DFT (r2SCAN) run on F segregated at the Σ7 (321)[-111] symmetric tilt grain boundary in fcc Cu, area per solute atom of 0.96 nm² (remark: not checked against measurements) finished: solute energy at the fracture surface, left in place after cleavage, relative to substitutional solution in bulk Cu (negative = segregates) = -2.68 eV